Computed values

Formula & Space group & Method & Result \\
\hline
Li$_{4}$Tl$_{2}$Al$_{2}$Se$_{3}$S$_{5}$ & #1 & PBEsol & mean distance from S to its 4 nearest neighbours 2.423 Å \\
Au$_{2}$Rh$_{2}$Ge$_{2}$Se$_{5}$S$_{3}$ & #8 & HSE06 & mean distance from S to its 4 nearest neighbours 2.384 Å; mean distance from Se to its 4 nearest neighbours 2.552 Å \\